Computed values

We ran EAM (force field) on Ti₂Ag intermetallic in I4/mmm (+1.5% uniaxial strain along [110]) and found that its energy relative to the unstrained cell is 0.534 meV/atom and its uniaxial stress, positive in tension is 0.576 GPa.
We ran PET-MAD-S 1.6+D3(BJ) (machine-learned potential) on rock-salt ZnO (-1% biaxial strain in the (001) plane) and found that its energy relative to the unstrained cell is 1.593 meV/atom and its mean in-plane stress, positive in tension is -2.738 GPa.
When ordered Cd₀.₈₇₅Zn₀.₁₂₅S₀.₅Te₀.₅ in R3m (+1% uniaxial strain along [0001]) is calculated with PET-OMat-S (machine-learned potential), the energy relative to the unstrained cell is 0.522 meV/atom and the uniaxial stress, positive in tension is 0.576 GPa.
We ran GGA-PBEsol on In₂GaBi₃ intermetallic in C222 (+1.6% biaxial strain in the (100) plane, other dimensions held) (remark: doubtful) and found that its energy relative to the unstrained cell is 4.223 meV/atom.